First-principles data

molybdenum phosphide (MoP) [No. 187], dilute W impurity | r²SCAN (remark: it replaces Mo) | dissolution energy at saturation: -0.01 eV | change in volume on solute incorporation: 0.1 Å³ per solute atom
FeB-type titanium monoboride, dilute Ag impurity | r²SCAN (remark: it replaces Ti) | dissolution energy at saturation: 3.03 eV | change in volume on solute incorporation: 1.1 Å³ per solute atom
CoMn2Ge [No. 44], dilute B at the Ge position (BGe) | r²SCAN | dissolution energy at saturation: 1.58 eV | change in volume on solute incorporation: -7.3 Å³ per solute atom | solute magnetic moment: 0.1 Bohr magnetons
Rh5CoMg2B2 [No. 127], dilute Cu impurity | r²SCAN (remark: it replaces Co) | dissolution energy at saturation: -0.09 eV | change in volume on solute incorporation: -0.7 Å³ per solute atom
B2 nickel monoaluminide, dilute Y impurity | r²SCAN (remark: it replaces Al) | dissolution energy at saturation: 1.83 eV | change in volume on solute incorporation: 14.8 Å³ per solute atom
Nb6Zn7 [R-3m], dilute Si solute | r²SCAN (remark: it replaces Zn) | dissolution energy at saturation: 0.57 eV | change in volume on solute incorporation: -1.6 Å³ per solute atom
orthorhombic dinickel silicide, dilute Ta impurity | r²SCAN (remark: it replaces Si) | dissolution energy at saturation: 1.48 eV | change in volume on solute incorporation: 7.4 Å³ per solute atom
Co2Si-type dinickel germanide, dilute B at the Ge position (BGe) | r²SCAN | dissolution energy at saturation: 0.81 eV | change in volume on solute incorporation: -7.3 Å³ per solute atom
AlB2-type YB2 [P6/mmm], dilute P solute | r²SCAN (remark: it replaces B) | dissolution energy at saturation: 1.40 eV | change in volume on solute incorporation: 5.2 Å³ per solute atom | binding energy Eb of the most strongly bound adjacent solute–vacancy pair: 0.22 eV
L21 MnCo2Si, dilute S impurity | r²SCAN (remark: it replaces Si) | dissolution energy at saturation: 2.32 eV | change in volume on solute incorporation: 1.6 Å³ per solute atom
Ti8ON7 [Fm-3m], dilute Cu solute | r²SCAN (remark: it replaces Ti) | dissolution energy at saturation: 3.16 eV | change in volume on solute incorporation: -0.3 Å³ per solute atom
Ti3TaN4 [Pm-3m], dilute Al solute | r²SCAN (remark: it replaces Ta) | dissolution energy at saturation: 0.51 eV | change in volume on solute incorporation: -4.9 Å³ per solute atom
In2SbAs [No. 115], dilute Mn impurity | r²SCAN+rVV10 (remark: it replaces In) | dissolution energy at saturation: 0.86 eV | change in volume on solute incorporation: -11.5 Å³ per solute atom | solute magnetic moment: 4.1 Bohr magnetons
pyrite-type silicon diphosphide [No. 205], dilute Sb impurity | r²SCAN (remark: it replaces Si) | dissolution energy at saturation: 1.11 eV | change in volume on solute incorporation: 13.9 Å³ per solute atom
Ni3Ca4C5 [No. 12], dilute O at the C position (OC) | r²SCAN | dissolution energy at saturation: 3.30 eV | change in volume on solute incorporation: 0.4 Å³ per solute atom
W3Fe3N [Fd-3m], dilute Si solute | r²SCAN (remark: it replaces Fe) | dissolution energy at saturation: 0.39 eV | change in volume on solute incorporation: -0.9 Å³ per solute atom
Cu4Hf3Si2 [No. 189], dilute Nb impurity | r²SCAN (remark: it replaces Hf) | dissolution energy at saturation: 0.46 eV | change in volume on solute incorporation: -3.2 Å³ per solute atom
Tb4Sb3 [I-43d], dilute Al solute | r²SCAN+rVV10 (remark: it replaces Sb) | dissolution energy at saturation: 0.26 eV | change in volume on solute incorporation: -1.7 Å³ per solute atom
pentavanadium trisilicide (V5Si3) [No. 140], dilute As impurity | r²SCAN (remark: it replaces Si) | dissolution energy at saturation: -0.15 eV | change in volume on solute incorporation: 1.3 Å³ per solute atom
Ru3Co [No. 187], dilute Al impurity | r²SCAN (remark: it replaces Co) | dissolution energy at saturation: 0.20 eV | change in volume on solute incorporation: 3.1 Å³ per solute atom
A15 V3Si [Pm-3n], dilute As solute | r²SCAN (remark: it replaces Si) | dissolution energy at saturation: 0.02 eV | change in volume on solute incorporation: 1.1 Å³ per solute atom
Sn3NiSr [No. 107], dilute Se impurity | r²SCAN (remark: it replaces Sn) | dissolution energy at saturation: 1.83 eV | change in volume on solute incorporation: -0.3 Å³ per solute atom
Mo5Ge3 [I4/mcm], dilute Si solute | r²SCAN (remark: it replaces Ge) | dissolution energy at saturation: -0.07 eV | change in volume on solute incorporation: -2.7 Å³ per solute atom
NaCl-type manganese mononitride, dilute Cu impurity | r²SCAN (remark: it replaces Mn) | dissolution energy at saturation: 1.86 eV | change in volume on solute incorporation: -1.2 Å³ per solute atom | solute magnetic moment: 0.3 Bohr magnetons
Pd2CaP2 [No. 139], dilute Fe impurity | r²SCAN (remark: it replaces Pd) | dissolution energy at saturation: 0.41 eV | change in volume on solute incorporation: -3.8 Å³ per solute atom | solute magnetic moment: 2.4 Bohr magnetons
Y3Pd2Si3 [Cmcm], dilute P solute | r²SCAN (remark: it replaces Si) | dissolution energy at saturation: 0.81 eV | change in volume on solute incorporation: -2.7 Å³ per solute atom
Ni3Rh3S8 [R-3m], dilute Fe solute | r²SCAN (remark: it replaces Ni) | dissolution energy at saturation: 0.07 eV | change in volume on solute incorporation: 8.1 Å³ per solute atom | solute magnetic moment: 3.1 Bohr magnetons
Ti7Ga2O6 [No. 12], dilute Cu impurity | r²SCAN (remark: it replaces Ga) | dissolution energy at saturation: 0.46 eV | change in volume on solute incorporation: -1.6 Å³ per solute atom
hexagonal tungsten carbide [No. 187], dilute Si impurity | r²SCAN (remark: it replaces C) | dissolution energy at saturation: 3.59 eV | change in volume on solute incorporation: 9.8 Å³ per solute atom
Heusler Pd2MgSb, dilute Mn impurity | r²SCAN (remark: it replaces Mg) | dissolution energy at saturation: 0.07 eV | change in volume on solute incorporation: -1.3 Å³ per solute atom | solute magnetic moment: 4.2 Bohr magnetons
cubic vanadium nitride, dilute Au impurity | r²SCAN (remark: it replaces N) | dissolution energy at saturation: 4.96 eV | change in volume on solute incorporation: 17.0 Å³ per solute atom
GaCaN [No. 129], dilute Al impurity | r²SCAN (remark: it replaces Ga) | dissolution energy at saturation: 1.50 eV | change in volume on solute incorporation: 0.6 Å³ per solute atom